Computed values

formula, case, theory, remark, result
the reaction CH3CCHC* → CH2CCHC* + H* on Al/Cu-terminated θ-CuAl2(101), -, harmonic transition-state theory on r2SCAN+rVV10//rev-vdW-DF2, the same calculation in rev-vdW-DF2 missed its lab check on barriers, "log10 of the forward rate coefficient in s⁻¹ at 200 °C -0.5; log10 of the forward rate coefficient in s⁻¹ at 300 °C 1.8; log10 of the forward rate coefficient in s⁻¹ at 400 °C 3.4; log10 of the reverse rate constant in s⁻¹ at 300 °C, per site at unit coverages 5.6"
reaction Ti(CH3)2Cp2* → Ti(CH2)(CH3)Cp2* + H* on Si-terminated C54-TiSi2(111) precovered with 2.8 (Cp) per nm², simulation cell of 1.82 nm² in the surface plane, harmonic transition-state theory on rev-vdW-DF2, "this method missed its lab check on clean surfaces' barriers; the layer rearranges into a higher form than its reference, and a lower one may exist; may be too fast, as any rise to the separated fragments isn't counted", log10 of the forward rate coefficient in s⁻¹ at 200 °C 1.3; log10 of the forward rate coefficient in s⁻¹ at 300 °C 3.0; log10 of the forward rate coefficient in s⁻¹ at 400 °C 4.3
the reaction HCOOH* → HCOO* + H* on Ir(111) precovered with 1.9 (MeCp) per nm², 1.61 nm² cell, harmonic transition-state theory on rev-vdW-DF2, this method missed its lab check on clean surfaces' barriers, "log10 of the forward rate coefficient in s⁻¹ at 200 °C 12.4; log10 of the forward rate coefficient in s⁻¹ at 300 °C 12.4; log10 of the forward rate coefficient in s⁻¹ at 400 °C 12.5; log10 of the reverse rate constant in s⁻¹ at 300 °C, per site at unit coverages 7.2"
the reaction RhF6* → RhF5* + F* on Rh(111) precovered with 5.0 C2H5 per nm², 1.01 nm² cell, harmonic transition-state theory on optB88-vdW//rev-vdW-DF2, "the same calculation in rev-vdW-DF2 missed its lab check on clean surfaces' barriers; may be too fast, as any rise to the separated fragments isn't counted", log10 of the forward rate coefficient in s⁻¹ at 200 °C 3.4; log10 of the forward rate coefficient in s⁻¹ at 300 °C 5.2; log10 of the forward rate coefficient in s⁻¹ at 400 °C 6.5